Calculated properties

r²SCAN+rVV10 predicts that the reaction O-BEt2* + NH3 → O-BEt(NH2)* + C2H6 (co-reactant's ligand exchange; following O-H* + BEt3 → O-BEt2* + C2H6; the grafted B is bonded to one O of the surface) on α-cristobalite SiO<sub>2</sub>(101) with a single-silanol density of 4.9 nm⁻² (computational cell spanning 1.63 nm^2) has a TS bond length of the new B-N bond of 1.59 angstrom, a TS bond length of the new H-O bond of 1.65 angstrom, a TS bond length of the new H-C bond of 1.25 angstrom, a saddle-point distance R(N···H) of the bond broken in the reaction of 1.05 angstrom, a saddle-point distance R(O···H) of the bond broken in the reaction of 1.43 angstrom and a saddle-point distance R(B···C) of the bond broken in the reaction of 1.88 angstrom.